DFT results

With optB88-vdW//rev-vdW-DF2, we obtain for splitting of chemisorbed CH2NH into adsorbed CH2N and a hydrogen adatom on Si-terminated Mo5Si3(110) (remark: the same calculation in rev-vdW-DF2 missed its lab check) an E_a from the adsorbed reactant of 1.55 eV and a transition-state energy referenced to the vapor-phase reactant of -0.68 eV. Calculations on the reaction GeH4(g) + H* → GeH3* + H2(g) (exchange with a surface group; the molecule's Ge atom gives one of its own H atoms to the leaving group, and takes the surface's) at a surface Si atom on H-passivated Si(001)-(2×1) with +1.5% biaxial in-plane strain (2.44 nm² surface cell) with r2SCAN+rVV10 yield a d_Ge-Si (new bond, final state) of 2.37 angstrom and a d_Ge-H (new bond, final state) of 1.53 angstrom.